First-principles data

CePdIn2 (Cmcm) was studied in r2SCAN, where its per-atom electron population of the occupied Ce(5d) states equals 2.1, its cerium 5d band centre (filled states only, Fermi level at zero) equals -2.32 eV, its per-atom electron population of the occupied Ce(4f) states equals 1.2, its cerium 4f band centre (filled states only, Fermi level at zero) equals -0.35 eV, its per-atom electron population of the occupied Pd(4d) states equals 9.2 and its palladium 4d band centre (filled states only, Fermi level at zero) equals -3.28 eV.